DFT results

| Crystal | Space group | System | Functional | Remark | Result |
|---|---|---|---|---|---|
| tetragonal TaNi6Cd | P4/mmm, tetragonal | - | r²SCAN | - | ΔHf -0.14 eV atom⁻¹ |
| orthorhombic Sr4AsP | Cmcm, orthorhombic | - | HSE06 | - | computed bandgap 0.00 eV |
| tetragonal CaAu2In2 | I4/mmm, tetragonal | - | PBEsol | - | mean density of states in a window of roughly ±0.2 eV centred on EF 0.490 states/eV per atom; orientationally averaged unscreened plasma frequency 6.577 eV; basal-plane Drude plasma energy ħω_p 6.616 eV; ωp ∥ c 6.500 eV; direction-averaged ρλ 10.54 10⁻¹⁶ Ω m²; ρλ perpendicular to the c-axis 10.18 10⁻¹⁶ Ω m² |
| orthorhombic K2Na2HfTe4 | C222, orthorhombic | - | PET-OMat-S (machine-learned potential) | without LO-TO splitting | highest-frequency Γ mode without LO–TO splitting 212 cm-1 |
| tetragonal copper monoxide | P42/mmc, tetragonal | -2.4% uniaxial strain along [100] | r²SCAN | - | mean density of states in a window of roughly ±0.2 eV centred on EF 0.560 states/eV per atom; Fermi-surface average of vF 2.920 10⁵ m/s; strain energy per atom 3.425 meV/atom; uniaxial stress (tension positive) -4.237 GPa |
| AlBNP | P3m1 | +1.5% biaxial strain in the (0001) plane | WC | - | computed Eg (direct) 1.240 eV |
| tetragonal CdMg4O5 | I-4m2, tetragonal | - | HSE06 | - | CBM effective mass 0.41 m_0 |
| tetragonal TiNbGe | P4/nmm, tetragonal | - | PBEsol | - | volume 16.0 Å³ per atom |
| orthorhombic Sr2PdPtSn6 | Amm2, orthorhombic | - | HSE06 | - | mean density of states in a window of roughly ±0.4 eV centred on EF 0.289 states/eV per atom; maximum zone-centre phonon frequency ω_max of the modelled cell 194.6 cm-1 |
| YScCuAg | P4mm | - | PET-MAD-S 1.6 (machine-learned potential) | - | ΔHf -0.27 eV atom⁻¹ |
| trigonal Al6PAs4Sb | P3m1, trigonal | - | HSE06 | - | ΔHf -0.56 eV atom⁻¹ |
| rhombohedral In7N3Sb4 | R3, rhombohedral | at 6 GPa | HSE06 | doubtful | computed bandgap 0.21 eV |
| trigonal PdZn2 | P-3m1, trigonal | - | vdW-DF3-opt2 | - | ΔHf -0.27 eV atom⁻¹ |
| rhombohedral V2GaC | R3m, rhombohedral | - | PBEsol | - | mean density of states in a window of roughly ±0.2 eV centred on EF 0.518 states/eV per atom; Fermi-surface average of vF 3.263 10⁵ m/s; G_VRH 136.5 GPa; aggregate Young's modulus Y (VRH) 330.2 GPa; C11 367.1 GPa; C12 82.86 GPa |
| orthorhombic AlZrZn2 | Amm2, orthorhombic | - | HSEsol | - | mean density of states in a window of roughly ±0.2 eV centred on EF 0.440 states/eV per atom; Fermi-surface average of vF 5.291 10⁵ m/s |
| orthorhombic Sr2Ru2NiIrAs4 | C222, orthorhombic | -1.2% biaxial strain in the (010) plane | HISS | - | mean density of states in a window of roughly ±0.2 eV centred on EF 0.274 states/eV per atom; strain energy per atom 3.743 meV/atom; ⟨σ∥⟩ (tension positive) -2.660 GPa |
| BaSrHgP2 | Cmc21 | - | PET-OMat-S (machine-learned potential) | - | volume 29.1 Å³ per atom |
| orthorhombic Zr4CN | Cmmm, orthorhombic | - | r2SCAN+D3(BJ)-ATM | - | ΔHf -1.08 eV atom⁻¹ |
| rhombohedral KIrS2 | R3m, rhombohedral | +3% uniaxial strain along [0001] | r²SCAN | - | wavenumber of the lowest-lying optical phonon at the Brillouin zone centre (negative if imaginary) 97.36 cm-1 |
| orthorhombic HCdOF | Pnma, orthorhombic | - | HSE06 | - | computed bandgap 3.73 eV |
| Cd3Zn3S2Te4 | P3m1 | +3.38% shear strain between [1-100] and [0001] | HSE06 | - | wavenumber of the lowest-lying optical phonon at the Brillouin zone centre (negative if imaginary) 21.62 cm-1 |
| rhombohedral Sn2GeSi2 | R-3m, rhombohedral | +0.8% biaxial strain in the (0001) plane | r2SCAN+SOC | - | mean density of states in a window of roughly ±0.2 eV centred on EF 0.085 states/eV per atom; strain energy per atom 1.252 meV/atom; ⟨σ∥⟩ (tension positive) 1.023 GPa |
| trigonal SrLaAg2Si2 | P-3m1, trigonal | - | r²SCAN | - | ΔHf -0.51 eV atom⁻¹ |
| orthorhombic Zn3Si | Cmmm, orthorhombic | - | BEEF-vdW | - | mean density of states in a window of roughly ±0.2 eV centred on EF 0.288 states/eV per atom; Fermi-surface average of vF 12.79 10⁵ m/s; G_VRH 12.61 GPa; aggregate Young's modulus Y (VRH) 35.60 GPa; isotropic Poisson ratio (VRH) 0.411; longitudinal wave velocity of the polycrystalline aggregate 3.739 km/s |